| Formula | Symmetry | System | Theory | Remark | Result |
|---|---|---|---|---|---|
| nitrogen vacancy near the Al2O3/GaN(0001) interface | - | 6.1 Å into the GaN from interface 2, the N face, (000-1), of GaN against Al2O3, at a site bonded to 4 Ga | hybrid DFT (HSE06) | one site in one model; this method missed its lab check | effective correlation energy U (charge +1) 2.50 eV; effective correlation energy U (charge 0) 0.08 eV |
| LaRh2Si2 | I4/mmm | r2SCAN structure | r2SCAN + spin-orbit coupling + Boltzmann transport with a constant relaxation time | the same calculation in r2SCAN missed its lab check on Hall coefficients for a constant mean free path; a component's sign depends on the scattering that is assumed | ordinary weak-field Hall coefficient at 295 K (negative if electron-like) (field along a) 5.33 ×10⁻¹⁰ m³/C; ordinary weak-field Hall coefficient at 295 K (negative if electron-like) (field along c) 2.00 ×10⁻¹⁰ m³/C; ordinary weak-field Hall coefficient at 295 K (negative if electron-like) (averaged over directions) 4.22 ×10⁻¹⁰ m³/C |
| CH4* → CH3* + H* on the Si-terminated Mo5Si3(110) surface | - | - | r2SCAN+rVV10//rev-vdW-DF2 | the same calculation in rev-vdW-DF2 missed its lab check | activation barrier from the adsorbed reactant 1.06 eV; energy of the transition state relative to the gas-phase reactant 0.90 eV |
| B3-type AlN with In at 16.7% cation-site occupancy | - | stress-free, one quasi-random Al40In8N48 cell | HSE06 on r2SCAN+rVV10 geometries | not checked against measurements | energy relative to the wurtzite phase 19.9 meV per formula unit |
| Si | - | Au on a lattice site (Au(Si)), charge +1, spin 1, about Cs symmetry, nucleus: Si with 4 Si at 2.34 to 2.37 Å, 3.92 Å from the atom with the most spin | hybrid DFT (HSE06) | the ground state is unsure; the isotropic part lacks core polarization | isotropic ²⁹Si hyperfine coupling a -5.54 MHz; axial ²⁹Si hyperfine coupling b (A∥ = a + 2b) -1.99 MHz |
| gaseous InEt | - | name: ethylindium | binary-encounter-Bethe (BEB) theory on Hartree-Fock orbitals with an ωB97M-V threshold | not checked against measurements | electron-impact ionization rate coefficient (Maxwellian electrons, kT = 2 eV) 1e-15 m³/s; electron-impact ionization rate coefficient (Maxwellian electrons, kT = 3 eV) 5e-15 m³/s; electron-impact ionization rate coefficient (Maxwellian electrons, kT = 5 eV) 2.2e-14 m³/s; electron-impact ionization rate coefficient (Maxwellian electrons, kT = 10 eV) 8.9e-14 m³/s |
| the gas-phase reaction Al(CH3)2Cp → Al(CH2)Cp + CH4 | - | - | r2SCAN-D4//PBE0-D3(BJ) | the same calculation in ωB97M-V missed its lab check on main-group barriers | activation enthalpy at 298 K (one step) 289.3 kJ/mol |
| Al2O3 (amorphous, 7.2 surface OH per nm²) | - | surface Al atom (bonded to 4 O; 3.1 Å below the adsorbate-free surface's top heavy atom) beside reacted Mo(NMe2)4 (turned into C8H25MoN4 (with H from the slab, on O)), coverage 0.90 per nm² | r2SCAN+rVV10 | one small patch, and a learned potential made the glass; the surface is metastable, as it has a lower form; other products may be lower | shortest bond length Al-O 1.74 Å; longest bond length Al-O 1.80 Å |
| molybdenum silicide (MoSi2) | - | (110)-oriented surface, C11b structure, unreconstructed | DFT (PBEsol) | not checked against measurements | work function 4.24 eV |
| low-density a-InGaZnO4 model with ρ = 4.75 g·cm⁻³ | - | O atom (bonded to 1 Ga and 2 Zn; 3.64 Å from the defect) at interstitial H (charge +1; as a hydroxyl; nearest metals Ga at 2.4 Å, In at 2.7 Å, Ga at 3.3 Å, Zn at 3.5 Å and Ga at 3.7 Å) | HSE06 on r2SCAN geometries | such values missed their lab check; a learned potential made the glass | quadrupole coupling C_Q of ¹⁷O 4.76 MHz |
| lone cobalt atom on a free-standing one-layer 1T-ZrS2 membrane with two S vacancies, one in each face and as near each other as possible | - | - | RPBE on r2SCAN+rVV10 geometries | not checked against measurements; the empty opening is metastable | barrier to pass through the sheet from where it lands 1.66 eV |
| P4mm KNbO3(001) slab between two SrO-terminated SrVO3(001) electrodes held at the same potential | - | 17 cation planes thick, ending in NbO2, cubic perovskite SrVO3 strained to fit the film, abrupt single-domain model | r2SCAN+rVV10 | not checked against measurements; sensitive to the k-mesh; carriers spilled into the film in r2SCAN+rVV10, so barriers and fields reflect a pinned band edge, not the interface | out-of-plane electric field in the film (negative if it opposes the polarization) -0.3 MV/cm |
| cleavage of the Co(O2CH)–O2CH bond in gas-phase Co(O2CH)2 | - | - | PBE0-D3(BJ)//ωB97X-D3(BJ) | not checked against measurements | bond dissociation energy at 0 K 4.73 eV |
| β-Si3N4 | - | C–P defect pair (C(N)–P(Si)), charge +1, spin 1/2, on the N site with 3 Si at a mean 1.73 Å, about Cs symmetry, nucleus: P with 3 N at 1.66 Å and 1 C at 1.74 Å, part of the defect, 1.74 Å from the atom with the most spin | hybrid DFT (HSE06) | the isotropic part lacks core polarization | principal ³¹P hyperfine value (smallest in size) -81.6 MHz; principal ³¹P hyperfine value (middle in size) -92.7 MHz; principal ³¹P hyperfine value (largest in size) -99.3 MHz |
| indium zinc oxide (amorphous, 5 In per 1 Zn) | - | H atom (neighbours Zn at 1.72 Å (which has 3 O), In at 2.10 Å (5 O); nearest O at 2.60 and 2.63 Å; H at 1.74 Å) with the most spin in its sphere at an O vacancy holding two H (charge +1; as two H on metals; the missing O was bonded to 4 In and 1 Zn; nearest metals Zn at 1.9 Å, In at 2.4 Å, In at 2.6 Å, In at 2.8 Å and In at 2.8 Å) | HSE06 on r2SCAN geometries | a learned potential made the glass; the structure isn't a minimum in HSE06; this form is never the stable one in HSE06 | isotropic ¹H hyperfine coupling 660 MHz; principal ¹H hyperfine value (smallest in size) 657 MHz; principal ¹H hyperfine value (middle in size) 659 MHz; principal ¹H hyperfine value (largest in size) 663 MHz |
| vanadium boride (V3B2) | P4/mbm, #127 | (110) top surface, current along [001], single crystal with fully diffuse surfaces | r2SCAN + a Boltzmann size-effect model | not checked against measurements; its bulk resistivity comes from a calculation that missed its lab check | square-wire resistivity at 295 K (5 nm wide) 27.0 μΩ cm; square-wire resistivity at 295 K (10 nm wide) 17.1 μΩ cm; square-wire resistivity at 295 K (20 nm wide) 11.9 μΩ cm |
| Ti(NMe2)4 adsorbed on bare Ti(0001) | - | coverage 0.84 per nm², intact | vdW-DF2 | the same calculation in r2SCAN+rVV10 missed its lab check; at best metastable, as a reacted form is lower in r2SCAN+rVV10 | adsorption energy (negative if bound) -1.78 eV |
| gaseous Si(SiH3)F | - | name: fluoro(silyl)silicon | PBE0-D3(BJ)//ωB97X-D3(BJ) | - | vertical ionization energy 8.50 eV; adiabatic ionization energy 8.12 eV |
| dissociation of adsorbed Rh(C2H5)F2 into adsorbed Rh(C2H5)F and F on the Al/Rh-terminated RhAl(110) surface | - | - | harmonic transition-state theory on rev-vdW-DF2 | this method missed its lab check on barriers | log10 of the forward rate constant in s⁻¹ (200 °C) 8.4; log10 of the forward rate constant in s⁻¹ (300 °C) 9.2; log10 of the forward rate constant in s⁻¹ (400 °C) 9.8; log10 of the backward rate constant in s⁻¹ (300 °C, per site at unit coverages) 7.1 |
| two H trapped at one O vacancy in amorphous In–Ga–Zn–O with an In:Ga:Zn cation ratio of 4:2:3 | - | mean over sites, Fermi level at the conduction band minimum, against ½O2 and ½H2 | DFT (r2SCAN) | a learned potential made the glass; not checked against measurements | formation energy (charge +2) 2.05 eV; formation energy (charge 0) 4.02 eV |
| H-transfer step from adsorbed CH2CHCCH2 to the Rh(111) surface, CH2CHCCH2* → CH2CCHCH* + H* | - | - | RPBE//rev-vdW-DF2 | not checked against measurements | reaction energy (each species adsorbed separately) 0.04 eV |
| gallium zinc oxide (amorphous, 1 Ga per 2 Zn) | - | O atom (bonded to 1 Ga and 3 Zn; 3.32 Å from the defect) at an O vacancy (charge +2; the missing O was bonded to 2 Ga and 2 Zn; nearest metals Zn at 1.6 Å, Zn at 2.1 Å, Ga at 2.4 Å, Ga at 2.9 Å and Zn at 3.1 Å) | HSE06 on r2SCAN geometries | such values missed their lab check; a learned potential made the glass; includes a lasting rearrangement of the glass | quadrupole coupling C_Q of ¹⁷O 2.47 MHz |
| MeCpH adsorbed on Ir(111) | - | MeCpH: 1-methylcyclopentadiene | detailed balance with unit sticking on rev-vdW-DF2 | this method missed its lab check on binding energies | log10 of the desorption rate constant in s⁻¹ (200 °C) -7.0; log10 of the desorption rate constant in s⁻¹ (300 °C) -2.4; log10 of the desorption rate constant in s⁻¹ (400 °C) 0.7 |
| gallium phosphide (GaP) | - | Ga vacancy (V(Ga)), charge 0, spin 3/2, about Td symmetry | r2SCAN on HSE06 geometries | - | net spin on all the Ga atoms 0.23 electrons; net spin on all the P atoms 2.77 electrons |